Simulation summary

Formula & Case & Theory & Remark & Net spin moment of the cell [μB] & Largest spin moment on one atom [μB] \\
\hline
BiSbSe3 & Zr_{Bi} in a sheet, on 1 of 7 sublattice sites & PBE & doubtful & 0.226 & 0.056 \\